The (100) surface of Y3Pd2 in P4/mbm (7.7 Å film) was studied in HISS, where its N(E) within ~0.2 eV of EF equals 0.880 states/eV per atom.
a WSi(0 0 1) slab in P4/nmm (11.2 Å film) was studied in DFT-HSE06, where its N(E) within ~0.2 eV of EF equals 0.707 states/eV per atom.